isolated slab with 8 metal-atom layers built from bulk P42/nmc HfO2 in the (112) orientation, indexing cell: 3.6 × 3.6 × 5.2 Å, surface substitution: 3 O by 2 N, substitutions per face: 1 per 36 Å² cell; r2SCAN+rVV10 (remark: the same calculation in HSE06 missed its lab check; it may have no barrier to the lower form; only metastable; the k-mesh can miss a band edge); ionization energy from the bulk VBM averaged over both surfaces 6.31 eV
slab model of the orthorhombic Pbcn Hf0.5Zr0.5O2 (111) surface (free-standing, 5 cation layers), indices for lattice parameters 4.9, 5.7 and 5.2 Å, cation planes alternately Hf and Zr, ε_biaxial = -1.5%, pristine surfaces; r2SCAN+rVV10 (remark: the same calculation in HSE06 missed its lab check; it may have no barrier to the lower form; only metastable; the k-mesh can miss a band edge); bulk-referenced IP on the positive side of the polarization 7.64 eV; ionization energy from the bulk VBM at the negative polar surface 7.53 eV
a free-standing (111) film of 5 cation layers cut from polar orthorhombic (Pca21) ZrO2, polar axis c, with 4 H2O taken up on each face per 46 Å² cell; r2SCAN+rVV10 (remark: not checked against measurements; some molecules are loosely bound and turn easily; sensitive to the arrangement of H; the k-mesh can miss a band edge); VBM depth below the vacuum level of the negative polar face 5.78 eV; E_ea (negatively polarised face) 2.51 eV